First-principles data

At the PBE+D3(BJ) level, SnMgO2I2 (Pmm2) shows a cell volume per atom of 22.2 Å3/atom.